r²SCAN with independent particles and HSE06's gap, at 589 nm run on LaMgZnNbN4 in P31, No. 144 finished: birefringence Δn at 589 nm for a photon energy below the direct gap = 0.005, sub-direct-gap refractive index n(589 nm) = 2.64
r²SCAN+rVV10 with independent particles and HSE06's gap, at 589 nm run on BaPrAuS3 in Cmcm, No. 63 (remark: 4f levels left out) finished: birefringence Δn at 589 nm for a photon energy below the direct gap = 0.093, sub-direct-gap refractive index n(589 nm) = 2.76
r²SCAN+rVV10 with independent particles and HSE06's gap, at 589 nm run on K2MgTe2 in Ibam, No. 72 finished: birefringence Δn at 589 nm for a photon energy below the direct gap = 0.048, sub-direct-gap refractive index n(589 nm) = 2.20
r²SCAN with independent particles and HSE06's gap, at 589 nm run on Cd2TaNbO6 in P3, No. 143 finished: birefringence Δn at 589 nm for a photon energy below the direct gap = 0.158, sub-direct-gap refractive index n(589 nm) = 2.21
r²SCAN with independent particles and HSE06's gap, at 589 nm run on Ga5As5H5I2BrCl2 in Pmn21, No. 31 finished: birefringence Δn at 589 nm for a photon energy below the direct gap = 0.323, sub-direct-gap refractive index n(589 nm) = 2.48
r²SCAN with independent particles and HSE06's gap, at 589 nm run on Y4Si3H4Br4F10 in P-1, No. 2 finished: birefringence Δn at 589 nm for a photon energy below the direct gap = 0.112, sub-direct-gap refractive index n(589 nm) = 1.78
r²SCAN with independent particles and HSE06's gap, at 589 nm run on AgMgHgAlO4 in P2/m, No. 10 finished: birefringence Δn at 589 nm for a photon energy below the direct gap = 0.092, sub-direct-gap refractive index n(589 nm) = 2.54
r²SCAN+rVV10 with independent particles and HSE06's gap, at 589 nm run on Ga5As5H5IBr4 in Pmn21, No. 31 finished: birefringence Δn at 589 nm for a photon energy below the direct gap = 0.314, sub-direct-gap refractive index n(589 nm) = 2.45
r²SCAN with independent particles and HSE06's gap, at 589 nm run on LaTcO5 in Cmcm finished: birefringence Δn at 589 nm for a photon energy below the direct gap = 0.209, sub-direct-gap refractive index n(589 nm) = 2.26
r²SCAN with independent particles and G0W0's gap, at 589 nm run on LiLuMg18Se16S4 in P4/m, No. 83 finished: birefringence Δn at 589 nm for a photon energy below the direct gap = 0.007, sub-direct-gap refractive index n(589 nm) = 2.35
r²SCAN with independent particles and HSE06's gap, at 589 nm run on Bi2HfTiO7 in Imma finished: birefringence Δn at 589 nm for a photon energy below the direct gap = 0.032, sub-direct-gap refractive index n(589 nm) = 2.55
r²SCAN with independent particles and HSE06's gap, at 589 nm run on Cs3Ti2S2Br7 in Cmcm finished: birefringence Δn at 589 nm for a photon energy below the direct gap = 0.423, sub-direct-gap refractive index n(589 nm) = 2.30
r²SCAN with independent particles and G0W0's gap, at 589 nm run on Mg2BeP2 in P3m1, No. 156 finished: birefringence Δn at 589 nm for a photon energy below the direct gap = 0.326, sub-direct-gap refractive index n(589 nm) = 3.02
r²SCAN with independent particles and HSE06's gap, at 589 nm run on CaLaZnNbN4 in I-4, No. 82 finished: birefringence Δn at 589 nm for a photon energy below the direct gap = 0.229, sub-direct-gap refractive index n(589 nm) = 2.72
r²SCAN with independent particles and HSE06's gap, at 589 nm run on Hg2MoO4 in Pc finished: birefringence Δn at 589 nm for a photon energy below the direct gap = 0.543, sub-direct-gap refractive index n(589 nm) = 2.52
r²SCAN with independent particles and HSE06's gap, at 589 nm run on Tl4MgNb2O8 in C2/m, No. 12 finished: birefringence Δn at 589 nm for a photon energy below the direct gap = 0.025, sub-direct-gap refractive index n(589 nm) = 2.19
r²SCAN with independent particles and G0W0's gap, at 589 nm run on HgSO4 in Cmcm finished: birefringence Δn at 589 nm for a photon energy below the direct gap = 0.049, sub-direct-gap refractive index n(589 nm) = 1.73
r²SCAN with independent particles and HSE06's gap, at 589 nm run on YZr5O12 in P1 finished: birefringence Δn at 589 nm for a photon energy below the direct gap = 0.397, sub-direct-gap refractive index n(589 nm) = 2.35
r²SCAN+rVV10 with independent particles and HSE06's gap, at 589 nm run on Ba6PdTi2O11 in Immm, No. 71 finished: birefringence Δn at 589 nm for a photon energy below the direct gap = 0.104, sub-direct-gap refractive index n(589 nm) = 2.20
r²SCAN with independent particles and HSE06's gap, at 589 nm run on calcium metagermanate garnet finished: birefringence Δn at 589 nm for a photon energy below the direct gap = 0.001, sub-direct-gap refractive index n(589 nm) = 1.82
r²SCAN+rVV10 with independent particles and HSE06's gap, at 589 nm run on NaDyS2 in R-3m, No. 166 (remark: 4f levels left out) finished: birefringence Δn at 589 nm for a photon energy below the direct gap = 0.138, sub-direct-gap refractive index n(589 nm) = 2.33
r²SCAN with independent particles and HSE06's gap, at 589 nm run on Sr2AuO3 in Cmcm finished: birefringence Δn at 589 nm for a photon energy below the direct gap = 0.230, sub-direct-gap refractive index n(589 nm) = 2.41
r²SCAN with independent particles and G0W0's gap, at 589 nm run on Mg6NbO8 in Cmmm finished: birefringence Δn at 589 nm for a photon energy below the direct gap = 0.272, sub-direct-gap refractive index n(589 nm) = 1.87
r²SCAN with independent particles and HSE06's gap, at 589 nm run on LaBiTc2O10 in P1, No. 1 finished: birefringence Δn at 589 nm for a photon energy below the direct gap = 0.051, sub-direct-gap refractive index n(589 nm) = 2.31